1. Co(CO)3(NO) adsorbed on amorphous Al2O3 with 7.2 OH per nm², coverage 0.90 per nm², intact: r2SCAN+rVV10 (remark: one small patch, and a learned potential made the glass; the surface is metastable, as it has a lower form) Bader net charge on the adsorbed molecule or its fragments -0.03 e, vacuum-level change caused by the adsorbate -0.14 eV
2. hcp ruthenium, substitutional Al dopant: PBEsol (remark: this method missed its lab check) minimum principal component of the elastic dipole tensor (positive = expansive) 0.5 eV, P2, elastic dipole tensor eigenvalue with P1 ≤ P2 ≤ P3 (positive for expansion) 0.5 eV, elastic dipole tensor, max. principal value (> 0 for expansion) 3.9 eV